- ZrPd3Ge4 (space group Pm): vdW-DF2 D(E) averaged from about 0.2 eV below to about 0.2 eV above EF 0.558 states/eV per atom